DFT results

According to transition-state theory on optB88-vdW//r2SCAN+rVV10, HfCl4 adsorbed on a full inhibitor layer of isopropanol (bound by iPrOH + OH* → C3H7O* + H2O; 5.0 per nm²) on amorphous HfO2 with 6.7 OH per 100 Å² of surface (1.19 nm² periodic slab, gas held at 10 Pa) (remark: not checked against measurements; one patch of a glass that a learned potential made; with estimated vibrations) has a log10 of the fractional coverage of physisorbed or chemisorbed intact molecules in equilibrium with the gas at 250 °C, not counting reactions of -7.6.